Relaxed structures from a DFT study of these cases:
- Ag on Ti's site in TiSi2 (Cmcm)
- Ag on Si's site in TiSi2 (Cmcm)
- interstitial Ag in TiSi2 (Cmcm)
- dissolved Ag in TiSi2 (Cmcm)
- Ag migration by the interstitial mechanism in TiSi2 (Cmcm)
- Ag migration by the vacancy mechanism in TiSi2 (Cmcm)

They can include metastable forms and reference structures, such as a clean host or a free molecule. Learned potentials proposed many of the starting structures, and made any amorphous part.

The perfect supercell (80 Si and 40 Ti atoms), relaxed in r2SCAN:
120
Lattice="-8.8175 6.7572 -7.1308 -8.8175 6.7572 7.1308 8.8175 6.7572 -7.1308" pbc="T T T"
Si -1.767 12.724 -11.587
Si -5.294 10.13 -9.805
Si -1.767 10.13 -9.805
Si 1.76 10.13 -9.805
Ti -3.53 12.119 -9.805
Ti -0.003 12.118 -9.805
Si -5.294 14.302 -9.805
Si -1.767 14.302 -9.805
Ti -5.294 8.15 -8.022
Ti -1.767 8.149 -8.022
Ti 1.76 8.149 -8.022
Ti 5.287 8.15 -8.022
Si -7.057 10.138 -8.022
Si -3.53 10.138 -8.022
Si -0.003 10.138 -8.022
Si 3.524 10.138 -8.022
Si -5.294 12.724 -8.022
Si -1.767 12.723 -8.022
Ti -7.057 14.907 -8.022
Ti -3.53 14.907 -8.022
Si -5.294 16.895 -8.022
Si -7.057 7.545 -6.239
Si -3.53 7.544 -6.239
Si -0.003 7.545 -6.239
Si 3.524 7.545 -6.239
Si 7.051 7.545 -6.239
Si -8.821 10.131 -6.239
Si -5.294 10.13 -6.239
Si -1.767 10.13 -6.239
Si 1.76 10.13 -6.239
Ti -7.057 12.119 -6.239
Ti -3.53 12.118 -6.239
Ti -0.003 12.118 -6.239
Si -8.821 14.302 -6.239
Si -5.294 14.302 -6.239
Si -1.767 14.302 -6.239
Si -7.057 16.888 -6.239
Ti -8.821 18.876 -6.239
Si -7.057 5.966 -4.457
Si -3.53 5.966 -4.457
Si -0.003 5.966 -4.456
Si 3.524 5.966 -4.456
Ti -8.821 8.15 -4.457
Ti -5.294 8.15 -4.457
Ti -1.767 8.149 -4.457
Ti 1.76 8.149 -4.456
Ti 5.287 8.15 -4.457
Si -10.584 10.138 -4.457
Si -7.057 10.138 -4.457
Si -3.53 10.138 -4.457
Si -0.003 10.138 -4.456
Si 3.524 10.138 -4.456
Si -8.821 12.724 -4.457
Si -5.294 12.724 -4.457
Si -1.767 12.723 -4.456
Ti -10.584 14.907 -4.457
Ti -7.057 14.907 -4.457
Ti -3.53 14.907 -4.457
Si -8.821 16.895 -4.457
Si -5.294 16.895 -4.457
Si -3.53 3.373 -2.674
Si -0.003 3.373 -2.674
Ti -5.294 5.361 -2.674
Ti -1.767 5.361 -2.674
Ti 1.76 5.361 -2.674
Si -7.057 7.544 -2.674
Si -3.53 7.544 -2.674
Si -0.004 7.545 -2.674
Si -12.348 10.13 -2.674
Si -8.821 10.13 -2.674
Si -5.294 10.13 -2.674
Si -1.767 10.13 -2.674
Si 1.76 10.13 -2.674
Ti -14.111 12.119 -2.674
Ti -10.584 12.119 -2.674
Ti -7.057 12.118 -2.674
Ti -3.53 12.119 -2.674
Ti -0.003 12.118 -2.674
Si -12.348 14.302 -2.674
Si -8.821 14.302 -2.674
Si -5.294 14.302 -2.674
Si -1.767 14.302 -2.674
Ti -0.003 1.393 -0.891
Si -1.767 3.381 -0.891
Si -7.057 5.966 -0.891
Si -3.53 5.966 -0.891
Si -0.003 5.967 -0.891
Ti -8.821 8.149 -0.891
Ti -5.294 8.15 -0.891
Ti -1.767 8.15 -0.891
Si -10.584 10.138 -0.891
Si -7.057 10.138 -0.891
Si -3.531 10.138 -0.891
Si -0.003 10.138 -0.891
Si -15.875 12.724 -0.891
Si -12.348 12.723 -0.891
Si -8.821 12.724 -0.891
Si -5.294 12.723 -0.891
Si -1.767 12.724 -0.891
Si -3.53 3.373 0.892
Ti -5.294 5.361 0.892
Ti -1.767 5.362 0.892
Si -7.057 7.545 0.892
Si -3.53 7.545 0.891
Si -12.348 10.13 0.891
Si -8.821 10.13 0.892
Si -5.294 10.13 0.892
Si -1.767 10.131 0.892
Ti -14.111 12.118 0.891
Ti -10.584 12.118 0.891
Ti -7.058 12.118 0.892
Ti -3.53 12.119 0.892
Si -7.057 5.966 2.674
Si -3.53 5.966 2.674
Ti -8.821 8.149 2.674
Ti -5.294 8.15 2.674
Si -10.584 10.138 2.674
Si -7.058 10.138 2.674
Si -3.53 10.138 2.674
Si -7.057 7.545 4.457
